{"compound": "Co3AuSn6", "space_group": "R-3m", "method": "PET-OMat-S (machine-learned potential)", "elastic constant C44 [GPa]": 40.36, "Poisson's ratio (Hill average)": 0.331, "longitudinal speed of sound in a polycrystal [km/s]": 3.925, "transverse speed of sound in a polycrystal [km/s]": 1.973, "elastic Debye temperature [K]": 243.1}